1. amorphous In-Ga-Zn oxide (In:Ga:Zn = 3:1:1), O atom (bonded to 2 In and 1 Ga; 3.58 Å from the defect) at an O vacancy with one H 3.6 Å away (charge -1; as H on metal; the missing O was bonded to 3 In; the metals nearest to the vacant site are Ga at 1.7 Å, In at 1.7 Å, In at 2.3 Å, In at 3.1 Å and In at 3.1 Å): r2SCAN (remark: such values missed their lab check; a learned potential made the glass; it may ionize in a larger cell; metals trap two of the electrons, and in HSE06 such forms are almost never as stable as charge +1) ¹⁷O quadrupolar coupling constant C_Q 5.72 MHz, η (EFG) 0.70
2. amorphous ternary oxide containing indium and gallium in a mole ratio of 2 to 1, O atom (bonded to 2 In and 2 Ga; 3.65 Å from the defect) at an O vacancy (charge 0; the missing O was bonded to 2 In and 1 Ga; nearest metals Ga at 1.6 Å, In at 2.0 Å, In at 2.6 Å, In at 3.1 Å and In at 3.4 Å): r2SCAN (remark: such values missed their lab check; a learned potential made the glass) ¹⁷O quadrupolar coupling constant C_Q -2.24 MHz, η (EFG) 0.72
3. amorphous ternary oxide containing indium and zinc in a mole ratio of 5 to 1, O atom (of a hydroxyl; neighbours In at 2.09 Å (which has 5 O), In at 2.16 Å (6 O); H at 0.978 Å; 0.98 Å from the defect) at an O vacancy holding two H (charge +2; as one H on metal and a hydroxyl; the missing O was bonded to 2 In and 1 Zn; nearest metals Zn at 1.8 Å, In at 2.2 Å, In at 2.5 Å, In at 3.4 Å and In at 3.4 Å): r2SCAN (remark: such values missed their lab check; a learned potential made the glass) ¹⁷O quadrupolar coupling constant C_Q -5.68 MHz, η (EFG) 0.82
4. amorphous In-Ga-Zn-O (In:Ga:Zn = 10:1:1), O atom (bonded to 4 In; 3.03 Å from the defect) at an O vacancy (charge +2; the missing O was bonded to 3 In; nearest metals In at 1.8 Å, In at 2.4 Å, In at 2.5 Å, In at 3.2 Å and In at 3.3 Å): HSE06 on r²SCAN geometries (remark: such values missed their lab check; a learned potential made the glass) ¹⁷O quadrupolar coupling constant C_Q 1.76 MHz
5. amorphous In-Ga-Zn-O (In:Ga:Zn = 1:4:1), O atom (bonded to 3 Ga; 2.78 Å from the defect) at an O vacancy (charge 0; the missing O was bonded to 3 Ga; nearest metals Ga at 1.5 Å, Ga at 1.6 Å, Ga at 2.6 Å, Ga at 3.5 Å and Zn at 3.5 Å): LAK on r²SCAN geometries (remark: such values missed their lab check; a learned potential made the glass) ¹⁷O quadrupolar coupling constant C_Q 5.65 MHz
6. amorphous In-Ga-Zn-O (In:Ga:Zn = 1:3:6), O atom (bonded to 2 Ga and 1 Zn; 2.73 Å from the defect) at an O vacancy holding one H (charge +1; as H on metal; the missing O was bonded to 2 Ga and 1 Zn; nearest metals Ga at 1.8 Å, Ga at 1.8 Å, Zn at 2.6 Å, Zn at 3.2 Å and Ga at 3.4 Å): LAK on r²SCAN geometries (remark: such values missed their lab check; a learned potential made the glass) ¹⁷O quadrupolar coupling constant C_Q 4.60 MHz
7. amorphous In-Ga-Zn-O (In:Ga:Zn = 2:3:1), O atom (bonded to 1 In and 2 Ga; 3.81 Å from the defect) at an O vacancy (charge 0; the missing O was bonded to 1 In and 2 Ga; nearest metals Ga at 1.6 Å, In at 1.7 Å, Ga at 2.2 Å, Zn at 2.9 Å and In at 3.1 Å): HSE06 on r²SCAN geometries (remark: such values missed their lab check; a learned potential made the glass) ¹⁷O quadrupolar coupling constant C_Q 4.83 MHz
8. amorphous ternary oxide containing gallium and zinc in a mole ratio of 1 to 2, O atom (bonded to 1 Ga and 3 Zn; 3.75 Å from the defect) at an O vacancy holding one H (charge -1; as H on metal; the missing O was bonded to 1 Ga and 3 Zn; nearest metals Zn at 1.8 Å, Zn at 1.9 Å, Ga at 2.3 Å, Zn at 2.4 Å and Zn at 3.3 Å): r2SCAN (remark: such values missed their lab check; a learned potential made the glass; metals trap two of the electrons, and in HSE06 such forms are almost never as stable as charge +1; includes a lasting rearrangement of the glass) ¹⁷O quadrupolar coupling constant C_Q 2.71 MHz, η (EFG) 0.62